Computed values

When the Te<sub>Si</sub>-N<sub>i</sub> associate in diamond cubic Si (charge +1, atom: Te with 4 Si at 2.56 to 2.99 Å, part of the defect) is calculated with PBEsol ΔSCF on r2SCAN geometries (remark: such values missed their lab check, which had only other elements; one k-point can split like atoms by about 0.3 eV), the core-level Te 3d binding-energy shift (relative to Te on Si's site at charge +2) is -0.84 eV.